Relaxed structures from a DFT study of O3 adsorbed on Ru(10-15) precovered with 5.9 C2H5 per nm²

They can include metastable forms and reference structures, such as a clean host or a free molecule. Learned potentials proposed many of the starting structures, and made any amorphous part.

A slab (C16H40O3Ru80), relaxed in rev-vdW-DF2 with the first 40 atoms held:
139
Lattice="12.5651 0 0 -1.1695 10.7792 0 0 0 25" pbc="T T F"
Ru 6.883 0.747 6
Ru 6.591 3.442 6
Ru 6.299 6.136 6
Ru 6.006 8.831 6
Ru 0.308 0.034 6.134
Ru 0.016 2.728 6.134
Ru -0.276 5.423 6.134
Ru -0.569 8.118 6.134
Ru 4.544 1.856 6.803
Ru 4.252 4.551 6.803
Ru 3.96 7.246 6.803
Ru 3.667 9.941 6.803
Ru 10.535 1.143 6.937
Ru 10.242 3.838 6.937
Ru 9.95 6.533 6.937
Ru 9.657 9.227 6.937
Ru 2.498 0.271 7.607
Ru 2.205 2.966 7.607
Ru 1.913 5.661 7.607
Ru 1.621 8.355 7.607
Ru 8.196 2.252 7.741
Ru 7.903 4.947 7.741
Ru 7.611 7.642 7.741
Ru 7.318 10.337 7.741
Ru 0.159 1.381 8.411
Ru -0.134 4.075 8.411
Ru -0.426 6.77 8.411
Ru -0.718 9.465 8.411
Ru 6.149 0.667 8.544
Ru 5.857 3.362 8.544
Ru 5.564 6.057 8.544
Ru 5.272 8.752 8.544
Ru 10.385 2.49 9.214
Ru 10.092 5.185 9.214
Ru 9.8 7.88 9.214
Ru 9.508 10.574 9.214
Ru 3.81 1.777 9.348
Ru 3.518 4.471 9.348
Ru 3.225 7.166 9.348
Ru 2.933 9.861 9.348
Ru 8.35 0.911 10.007
Ru 8.043 3.585 10.02
Ru 7.761 6.303 10.021
Ru 7.47 8.982 10.013
Ru 1.77 0.194 10.122
Ru 1.472 2.883 10.116
Ru 1.188 5.583 10.117
Ru 0.878 8.276 10.113
Ru 5.984 2.007 10.758
Ru 5.705 4.695 10.803
Ru 5.403 7.413 10.819
Ru 5.118 10.093 10.784
Ru 11.987 1.294 10.922
Ru 11.687 4.027 10.937
Ru 11.398 6.663 10.923
Ru 11.094 9.405 10.92
Ru 3.928 0.416 11.646
Ru 3.638 3.114 11.618
Ru 3.362 5.843 11.642
Ru 3.028 8.513 11.599
Ru 9.662 2.4 11.7
Ru 9.314 5.082 11.75
Ru 9.066 7.806 11.704
Ru 8.774 10.487 11.696
Ru 1.549 1.522 12.336
Ru 1.329 4.255 12.319
Ru 1.024 6.887 12.311
Ru 0.674 9.633 12.325
Ru 7.558 0.832 12.474
Ru 7.285 3.558 12.491
Ru 6.955 6.201 12.469
Ru 6.71 8.887 12.479
Ru 11.898 2.705 13.079
Ru 11.301 7.981 13.074
Ru 11.054 10.743 13.141
Ru 5.253 1.916 13.248
Ru 4.943 4.657 13.328
Ru 11.765 5.354 13.336
Ru 4.505 10.07 13.268
Ru 4.635 7.296 13.384
H 9.455 5.043 13.762
C 8.377 4.679 13.982
H 8.002 0.843 14.315
H 7.908 5.611 14.403
H 7.55 9.072 14.357
H 3.458 2.125 14.63
H 1.599 8.649 14.612
C 6.098 10.764 14.625
H 9.217 2.85 14.806
C 4.25 2.889 14.846
H 3.641 3.832 14.81
H 11.833 2.794 14.943
H -0.697 8.012 14.856
C 3.753 8.653 14.901
H 3.56 9.805 14.861
C 12.015 3.95 15.014
H 5.773 5.101 14.975
C 11.569 6.886 14.987
H 2.236 7.051 15.027
C 8.53 3.652 15.117
C 5.224 6.119 15.125
C 2.351 8.128 15.23
C 6.98 9.645 15.154
C 10.466 10.627 15.158
H 10.865 0.625 15.308
H 1.595 3.697 15.29
H 9.41 7.125 15.346
H 9.975 9.651 15.301
H 7.568 3.192 15.383
H 6.127 6.7 15.41
H 6.745 0.494 15.452
H -0.091 6.588 15.536
H 11.127 4.216 15.611
H 6.419 8.909 15.739
H 4.426 8.571 15.766
H 7.794 10.025 15.796
C 0.722 4.057 15.854
C 10.332 6.856 15.881
H 0.762 0.984 15.972
H 8.908 4.135 16.033
H -0.174 10.01 16.003
C 0.243 0.025 16.121
H 3.338 5.524 16.104
C 4.877 2.668 16.218
H 0.926 5.093 16.163
H 5.266 1.644 16.318
H 10.172 5.862 16.326
C 4.32 5.954 16.346
H 2.103 8.297 16.294
H 5.7 3.362 16.439
H 10.434 7.564 16.722
H 0.645 3.455 16.778
H 4.148 6.919 16.841
H 4.119 2.796 17.011
H 4.803 5.307 17.093
O 7.303 7.442 17.249
H 11.288 10.775 17.171
O 7.373 5.218 17.415
O 7.158 6.374 18.012

A slab (C16H40O3Ru80), relaxed in rev-vdW-DF2 with the first 40 atoms held:
139
Lattice="12.5651 0 0 -1.1695 10.7792 0 0 0 25" pbc="T T F"
Ru 6.883 0.747 6
Ru 6.591 3.442 6
Ru 6.299 6.136 6
Ru 6.006 8.831 6
Ru 0.308 0.034 6.134
Ru 0.016 2.728 6.134
Ru -0.276 5.423 6.134
Ru -0.569 8.118 6.134
Ru 4.544 1.856 6.804
Ru 4.252 4.551 6.804
Ru 3.96 7.246 6.804
Ru 3.667 9.941 6.804
Ru 10.535 1.143 6.937
Ru 10.242 3.838 6.937
Ru 9.95 6.533 6.937
Ru 9.657 9.227 6.937
Ru 2.498 0.271 7.607
Ru 2.205 2.966 7.607
Ru 1.913 5.661 7.607
Ru 1.621 8.355 7.607
Ru 8.196 2.252 7.741
Ru 7.903 4.947 7.741
Ru 7.611 7.642 7.741
Ru 7.318 10.337 7.741
Ru 0.159 1.38 8.41
Ru -0.134 4.075 8.41
Ru -0.426 6.77 8.41
Ru -0.718 9.465 8.41
Ru 6.149 0.667 8.544
Ru 5.857 3.362 8.544
Ru 5.564 6.057 8.544
Ru 5.272 8.752 8.544
Ru 10.385 2.49 9.214
Ru 10.092 5.185 9.214
Ru 9.8 7.88 9.214
Ru 9.508 10.574 9.214
Ru 3.81 1.777 9.348
Ru 3.518 4.471 9.348
Ru 3.225 7.166 9.348
Ru 2.933 9.861 9.348
Ru 8.36 0.907 10.005
Ru 8.045 3.585 10.025
Ru 7.759 6.301 10.012
Ru 7.456 8.986 10.009
Ru 1.777 0.191 10.12
Ru 1.476 2.882 10.104
Ru 1.19 5.586 10.112
Ru 0.877 8.278 10.107
Ru 5.985 2.002 10.76
Ru 5.696 4.695 10.798
Ru 5.396 7.418 10.801
Ru 5.127 10.08 10.789
Ru 11.989 1.294 10.944
Ru 11.376 6.703 10.926
Ru 11.09 9.376 10.934
Ru 11.69 4.014 10.954
Ru 3.646 3.118 11.616
Ru 3.363 5.846 11.65
Ru 3.025 8.507 11.596
Ru 3.935 0.423 11.664
Ru 9.657 2.396 11.699
Ru 9.325 5.084 11.74
Ru 9.07 7.819 11.696
Ru 8.767 10.483 11.708
Ru 1.58 1.522 12.319
Ru 1.333 4.241 12.302
Ru 0.989 6.904 12.318
Ru 0.67 9.631 12.336
Ru 7.59 0.81 12.453
Ru 7.28 3.572 12.485
Ru 6.956 6.202 12.458
Ru 6.692 8.87 12.469
Ru 11.927 2.684 13.101
Ru 11.359 7.998 13.144
Ru 12.216 0.042 13.15
Ru 11.715 5.289 13.171
Ru 5.266 1.933 13.288
Ru 4.953 4.661 13.332
Ru 4.493 10.088 13.28
Ru 4.671 7.332 13.393
H 9.436 5.078 13.747
C 8.339 4.755 13.943
H 7.92 0.908 14.27
H 7.893 5.739 14.286
H 3.105 2.277 14.513
C 6.838 0.561 14.61
H 3.58 3.92 14.636
H 1.597 8.456 14.623
C 4.011 2.871 14.757
H 8.711 8.654 14.83
H 3.5 9.74 14.83
H 6.368 1.583 14.867
H 9.006 2.93 14.927
C 3.752 8.603 14.909
H 12.03 3.082 15.037
C 11.955 4.222 15.013
H 5.814 5.094 14.955
C 11.563 0.451 15.114
C 5.299 6.13 15.126
H 2.33 6.933 15.142
C 10.703 7.748 15.106
H 10.889 1.322 15.202
C 8.422 3.832 15.171
H 6.22 6.703 15.343
C 2.38 8.024 15.271
H 9.755 10.347 15.279
H 1.522 4.466 15.4
H 7.421 3.516 15.501
H 10.99 4.415 15.517
H 11.07 6.804 15.539
C 9.253 7.98 15.515
H 11.377 8.551 15.477
H 8.706 7.03 15.56
H 4.44 8.574 15.764
C 0.557 4.703 15.874
H 6.55 9.781 15.852
H 0.724 1.456 16.014
H 8.893 4.357 16.02
H 0.515 5.791 16.027
H -0.313 10.473 16.007
C 6.012 10.733 15.979
C 0.144 0.526 16.121
C 4.441 2.636 16.204
H 3.527 5.467 16.261
H 2.117 8.247 16.322
H 4.557 1.558 16.397
C 4.491 5.973 16.412
H 5.39 3.13 16.462
H 9.2 8.406 16.534
H 7.821 0.633 16.568
H 5.101 10.54 16.563
H 3.678 3.009 16.91
H 0.535 4.231 16.874
H 4.285 6.946 16.875
H 12.325 0.487 17.157
H 5.073 5.4 17.151
O 7.596 5.913 17.546
O 9.813 5.629 17.602
O 8.7 5.867 18.265

A slab (C16H40O3Ru80, net moment 0.6 μB), relaxed in rev-vdW-DF2 with the first 40 atoms held:
139
Lattice="12.5651 0 0 -1.1695 10.7792 0 0 0 25" pbc="T T F"
Ru 6.883 0.747 6
Ru 6.591 3.442 6
Ru 6.299 6.136 6
Ru 6.006 8.831 6
Ru 0.308 0.034 6.134
Ru 0.016 2.728 6.134
Ru -0.276 5.423 6.134
Ru -0.569 8.118 6.134
Ru 4.544 1.856 6.803
Ru 4.252 4.551 6.803
Ru 3.96 7.246 6.803
Ru 3.667 9.941 6.803
Ru 10.535 1.143 6.937
Ru 10.242 3.838 6.937
Ru 9.95 6.533 6.937
Ru 9.657 9.227 6.937
Ru 2.498 0.271 7.607
Ru 2.205 2.966 7.607
Ru 1.913 5.661 7.607
Ru 1.621 8.355 7.607
Ru 8.196 2.252 7.741
Ru 7.903 4.947 7.741
Ru 7.611 7.642 7.741
Ru 7.318 10.337 7.741
Ru 0.159 1.381 8.411
Ru -0.134 4.075 8.411
Ru -0.426 6.77 8.411
Ru -0.718 9.465 8.411
Ru 6.149 0.667 8.544
Ru 5.857 3.362 8.544
Ru 5.564 6.057 8.544
Ru 5.272 8.752 8.544
Ru 10.385 2.49 9.214
Ru 10.092 5.185 9.214
Ru 9.8 7.88 9.214
Ru 9.508 10.574 9.214
Ru 3.81 1.777 9.348
Ru 3.518 4.471 9.348
Ru 3.225 7.166 9.348
Ru 2.933 9.861 9.348
Ru 8.35 0.911 10.007
Ru 8.043 3.585 10.02
Ru 7.761 6.303 10.02
Ru 7.47 8.983 10.013
Ru 1.77 0.194 10.122
Ru 1.472 2.883 10.116
Ru 1.188 5.583 10.117
Ru 0.878 8.276 10.113
Ru 5.983 2.007 10.759
Ru 5.705 4.695 10.803
Ru 5.403 7.413 10.818
Ru 5.118 10.093 10.784
Ru 11.987 1.293 10.922
Ru 11.687 4.027 10.937
Ru 11.398 6.663 10.923
Ru 11.094 9.405 10.92
Ru 3.927 0.415 11.645
Ru 3.638 3.114 11.617
Ru 3.363 5.842 11.642
Ru 3.028 8.513 11.598
Ru 9.662 2.4 11.7
Ru 9.067 7.806 11.704
Ru 8.774 10.487 11.696
Ru 9.314 5.082 11.75
Ru 1.548 1.522 12.336
Ru 1.329 4.255 12.319
Ru 1.025 6.888 12.311
Ru 0.674 9.632 12.325
Ru 7.557 0.833 12.474
Ru 7.287 3.558 12.491
Ru 6.956 6.201 12.468
Ru 6.71 8.888 12.48
Ru 11.898 2.705 13.079
Ru 11.3 7.981 13.075
Ru 11.055 10.743 13.142
Ru 5.253 1.915 13.248
Ru 4.943 4.657 13.328
Ru 11.766 5.353 13.336
Ru 4.504 10.07 13.267
Ru 4.636 7.295 13.383
H 9.459 5.046 13.761
C 8.381 4.681 13.981
H 7.999 0.845 14.315
H 7.549 9.069 14.347
H 7.913 5.611 14.407
H 3.456 2.128 14.631
H 1.604 8.63 14.613
C 6.097 10.763 14.623
C 4.252 2.888 14.844
H 9.228 2.852 14.799
H 3.646 3.834 14.808
H 11.838 2.793 14.942
H -0.695 8.013 14.854
C 3.758 8.65 14.902
H 3.559 9.801 14.86
C 12.019 3.95 15.013
H 5.782 5.1 14.966
C 11.574 6.885 14.987
H 2.253 7.037 15.034
C 8.536 3.65 15.112
C 5.232 6.12 15.12
C 6.984 9.645 15.146
C 2.36 8.117 15.232
C 10.472 10.626 15.16
H 10.871 0.624 15.312
H 1.6 3.701 15.287
H 9.98 9.65 15.304
H 7.576 3.184 15.374
H 6.139 6.695 15.403
H 9.416 7.124 15.36
H 6.745 0.49 15.453
H -0.081 6.589 15.531
H 11.131 4.214 15.611
H 6.429 8.909 15.737
H 4.433 8.571 15.766
H 7.804 10.025 15.78
C 0.726 4.057 15.853
C 10.342 6.851 15.887
H 0.769 0.981 15.971
H 8.907 4.132 16.031
H -0.167 10.007 16
C 0.25 0.022 16.12
H 3.359 5.516 16.121
C 4.88 2.667 16.215
H 0.928 5.092 16.165
H 5.264 1.64 16.317
H 10.183 5.856 16.328
H 2.111 8.286 16.296
H 5.707 3.356 16.434
C 4.341 5.953 16.35
H 10.449 7.555 16.732
H 0.653 3.45 16.774
H 4.17 6.919 16.845
H 4.124 2.8 17.01
H 4.839 5.312 17.093
O 7.324 7.445 17.212
H 11.298 10.771 17.17
O 7.385 5.216 17.397
O 7.21 6.382 17.996

A slab (C16H40Ru80), relaxed in rev-vdW-DF2 with the first 40 atoms held:
136
Lattice="12.5651 0 0 -1.1695 10.7792 0 0 0 25" pbc="T T F"
Ru 6.883 0.747 6
Ru 6.591 3.442 6
Ru 6.299 6.136 6
Ru 6.006 8.831 6
Ru 0.308 0.034 6.134
Ru 0.016 2.728 6.134
Ru -0.276 5.423 6.134
Ru -0.569 8.118 6.134
Ru 4.544 1.856 6.803
Ru 4.252 4.551 6.803
Ru 3.96 7.246 6.803
Ru 3.667 9.941 6.803
Ru 10.535 1.143 6.937
Ru 10.242 3.838 6.937
Ru 9.95 6.533 6.937
Ru 9.657 9.227 6.937
Ru 2.498 0.271 7.607
Ru 2.205 2.966 7.607
Ru 1.913 5.661 7.607
Ru 1.621 8.355 7.607
Ru 8.196 2.252 7.741
Ru 7.903 4.947 7.741
Ru 7.611 7.642 7.741
Ru 7.318 10.337 7.741
Ru 0.159 1.381 8.411
Ru -0.134 4.075 8.411
Ru -0.426 6.77 8.411
Ru -0.718 9.465 8.411
Ru 6.149 0.667 8.544
Ru 5.857 3.362 8.544
Ru 5.564 6.057 8.544
Ru 5.272 8.752 8.544
Ru 10.385 2.49 9.214
Ru 10.092 5.185 9.214
Ru 9.8 7.88 9.214
Ru 9.508 10.574 9.214
Ru 3.81 1.777 9.348
Ru 3.518 4.471 9.348
Ru 3.225 7.166 9.348
Ru 2.933 9.861 9.348
Ru 8.352 0.911 10.011
Ru 8.041 3.581 10.018
Ru 7.761 6.303 10.014
Ru 7.467 8.983 10.012
Ru 1.77 0.195 10.123
Ru 1.472 2.884 10.116
Ru 1.187 5.583 10.118
Ru 0.879 8.277 10.113
Ru 5.987 2.004 10.759
Ru 5.702 4.693 10.797
Ru 5.402 7.416 10.816
Ru 5.12 10.093 10.792
Ru 11.986 1.294 10.921
Ru 11.689 4.029 10.935
Ru 11.399 6.662 10.922
Ru 11.095 9.405 10.918
Ru 3.638 3.113 11.614
Ru 3.36 5.845 11.643
Ru 3.027 8.515 11.599
Ru 3.928 0.418 11.655
Ru 9.659 2.402 11.707
Ru 9.325 5.079 11.73
Ru 9.062 7.806 11.706
Ru 8.769 10.483 11.703
Ru 1.546 1.522 12.335
Ru 1.325 4.257 12.321
Ru 1.025 6.891 12.311
Ru 0.673 9.637 12.325
Ru 7.568 0.826 12.483
Ru 7.283 3.558 12.493
Ru 6.964 6.2 12.459
Ru 6.709 8.881 12.471
Ru 11.891 2.705 13.075
Ru 11.292 7.984 13.067
Ru 11.048 10.743 13.14
Ru 5.252 1.926 13.254
Ru 4.939 4.65 13.319
Ru 11.76 5.356 13.342
Ru 4.512 10.065 13.279
Ru 4.644 7.292 13.388
H 9.423 5.013 13.794
C 8.325 4.734 13.987
H 7.985 0.859 14.338
H 7.895 5.743 14.281
H 3.236 2.197 14.566
H 1.601 8.435 14.564
H 7.534 9.162 14.559
C 7.228 0.031 14.672
H 3.621 3.869 14.736
C 4.109 2.85 14.793
H -0.715 8.028 14.846
H 3.488 9.755 14.82
H 11.821 2.781 14.932
C 3.74 8.616 14.9
C 11.964 3.943 15.02
H 5.809 5.089 14.952
C 11.591 6.892 14.986
H 9.012 2.987 15.082
C 5.314 6.127 15.13
C 8.345 3.848 15.245
H 2.332 6.939 15.169
C 10.463 10.63 15.164
H 10.872 0.636 15.318
H 6.238 6.696 15.345
C 2.366 8.036 15.253
C 6.937 9.735 15.313
H 9.958 9.66 15.304
H 6.678 0.594 15.447
H 1.547 3.787 15.352
H 9.444 7.031 15.419
H 7.349 3.449 15.48
H -0.043 6.625 15.507
H 11.052 4.176 15.594
H 4.411 8.586 15.77
C 0.64 4.067 15.907
C 10.396 6.841 15.938
H 6.341 9.008 15.882
H 0.771 0.965 15.977
H -0.179 9.99 15.999
H 7.687 10.171 15.997
C 0.243 0.011 16.127
H 8.703 4.407 16.129
C 4.643 2.576 16.197
H 3.535 5.458 16.248
H 4.885 1.509 16.321
H 0.778 5.093 16.28
H 2.073 8.304 16.287
H 5.547 3.153 16.438
H 10.325 5.86 16.434
C 4.494 5.971 16.413
H 10.495 7.597 16.737
H 0.571 3.408 16.792
H 4.269 6.944 16.869
H 3.883 2.823 16.96
H 5.054 5.39 17.165
H 11.297 10.759 17.18
